DFT results

Within r2SCAN+rVV10 with HSE06 band edges, the CdTe(110)/BaSnO₃(110) heterojunction, fit 2 is found to have a valence offset (film less substrate) of 1.63 eV and a conduction offset (film less substrate) of 0.340 eV. Within HSE06 + SOC, ZnS0.0625Se0.9375/Ge on Ge(110) is found to have a hole barrier from the first layer into the second of -1.58 eV, a theoretical first layer's gap of 2.33 eV and a theoretical second layer's gap of 0.716 eV. WTe2 on ZrS2 was studied in r2SCAN+rVV10 with HSE06 band edges (remark: unreliable, as it has next to no gap), where its electron barrier from the lower sheet into the upper equals 1.21 eV. the Si/Sn₀.₁₂₅Si₀.₈₇₅ interface grown on Si₀.₆₈₇₅Ge₀.₃₁₂₅(001) was studied in HSE06 + SOC, where its electron barrier from the first layer into the second equals 0.164 eV, its hole barrier from the first layer into the second equals -0.330 eV, its theoretical first layer's gap equals 0.918 eV and its theoretical second layer's gap equals 0.752 eV. Within r2SCAN+rVV10 with HSE06 band edges, Pnma CaTiO3(001) on Pnma GdScO3(100) (remark: 4f levels left out) is found to have a valence offset (film less substrate) of -0.226 eV and a conduction offset (film less substrate) of -2.58 eV. Within r2SCAN+rVV10, Ag(111) on top of MgTe(11-20), fit 2 (remark: this method failed a lab check: work of separation) is found to have a work of separation of 0.732 J/m². Al(111) on a Li-terminated LiAlO₂(101) substrate was studied in r2SCAN+rVV10 (remark: this method failed a lab check: a work of adhesion's change between two substrates), where its work of separation equals 0.820 J/m², its work of adhesion (at most twice the metal's surface energy) equals 0.815 J/m² and its contact angle equals 102 degrees. the Rh₂O₃(100)/Cu₂ZnSnS₄(001) heterojunction, fit 3 was studied in r2SCAN+rVV10 with HSE06 band edges, where its valence offset (film less substrate) equals -0.396 eV and its conduction offset (film less substrate) equals 0.837 eV. the Ga₂AsP(110)–LaSi interface was studied in r2SCAN, where its interface energy equals -0.462 J/m². AlAs(110) on top of Si(100), fit 4 was studied in r2SCAN+rVV10, where its work of separation equals 1.63 J/m², its shortest distance across equals 2.39 Å and its interface dipole equals -0.317 eV. Fm-3m NbN(100) on F-43m GaSb(100) was studied in r2SCAN+rVV10, where its shortest distance across equals 2.43 Å and its interface dipole equals -1.25 eV. Within r2SCAN+rVV10 with HSE06 band edges, the AgGaS₂(110)/Si(110) heterojunction is found to have a valence offset (film less substrate) of -1.15 eV and a conduction offset (film less substrate) of 0.00613 eV. Within r2SCAN+rVV10, ML arsenene/Re(0001) is found to have a unrelaxed work of separation of 1.77 J/m², a spacing of 2.41 Å, a work function of the contact of 5.12 eV and a change of vacuum level on adding the sheet of -0.723 eV. a TiGe₂(001) contact on FeP₂(001), fit 3 was studied in r2SCAN+rVV10 with HSE06 band edges (remark: this method failed a lab check: a barrier's change between two metals on one substrate), where its electron barrier equals 0.870 eV and its hole barrier equals 0.744 eV. ML α-In₂Se₃ (tetrahedral In down)/Y(0001) was studied in r2SCAN+rVV10 with HSE06 band edges (remark: the sheet didn't stay whole; this method failed a lab check: a barrier's change between two contacts, against spectra), where its electron barrier equals 0.334 eV and its hole barrier equals 1.20 eV. Within r2SCAN+rVV10, TiTe₂(0001) on top of CaCN₂(01-12) (remark: this method failed a lab check: work of separation) is found to have a work of separation of 0.317 J/m². Al(111) on top of Ta₅Si₃(101) was studied in r2SCAN+rVV10, where its work of separation equals 3.06 J/m², its shortest distance across equals 2.62 Å and its contact potential equals -0.0962 eV. Ho(0001) on top of Th(111) was studied in r2SCAN+rVV10, where its work of separation equals 2.49 J/m², its shortest distance across equals 3.51 Å and its contact potential equals -0.173 eV. Within r2SCAN+rVV10 with HSE06 band edges, the RbNdSe₂(10-11)/GaAs(110) heterojunction (remark: 4f levels left out) is found to have a valence offset (film less substrate) of -0.679 eV and a conduction offset (film less substrate) of 0.523 eV. CsHgF₃(100) on top of BaGeO₃(001) was studied in r2SCAN+rVV10, where its work of separation equals 1.14 J/m², its shortest distance across equals 2.14 Å and its interface dipole equals 0.566 eV. Within HSE06 + SOC, the In₀.₇₅Ga₀.₂₅As₀.₇₅P₀.₂₅/Al₀.₂₅In₀.₇₅As interface grown on InP(001) is found to have an electron barrier from the first layer into the second of 0.185 eV, a hole barrier from the first layer into the second of -0.00492 eV, a theoretical first layer's gap of 0.698 eV and a theoretical second layer's gap of 0.878 eV. I4/mmm WSi2(001) on Ccce AuSn4(010) was studied in r2SCAN+rVV10, where its work of separation equals 1.48 J/m², its shortest distance across equals 2.73 Å and its contact potential equals 0.222 eV. Within r2SCAN+rVV10 with HSE06 band edges, the Nd₂O₃(01-11)/Ge(111) heterojunction, fit 2 (remark: 4f levels left out) is found to have a valence offset (film less substrate) of -3.49 eV and a conduction offset (film less substrate) of 1.11 eV. the Pd₃Pt/a-ZrO₂ interface was studied in r2SCAN (remark: a learned potential made the glass), where its work function of the parted electrode equals 4.85 eV and its unrelaxed work of separation equals 1.20 J/m².